Calculations on tetragonal Cu₂MgGeTe₄ (I-42m) (ion: Cu, by: vacancy, directions: 1) with a search for hops corrected in HSE06 (with a learned potential, which alone relaxed some or all structures) yield an E_m(V_Cu) along the lowest-barrier path (HSE06) of 0.92 eV.